DFT results

crystal; symmetry; measured; method; result
UTi3Tc4; Pmmm; -; r2SCAN; magnetization M 0.00 μB per atom
CaScPt₂; P4/mmm; -; r2SCAN; magnetization M 0.00 μB per atom
Hf3Sn; P63/mmc; -; r2SCAN; magnetization M 0.00 μB per atom
tetragonal TlSe; I4/mcm; band gap = 0.75 eV (tetragonal); HSE06; calculated electronic band gap 0.48 eV